{"compound": "tetragonal Al4PAs3", "space_group": "P-4m2", "method": "r2SCAN+D4", "remark": "doubtful: it includes the strain energy of another functional's geometry", "formation energy per atom [eV/atom]": -0.64}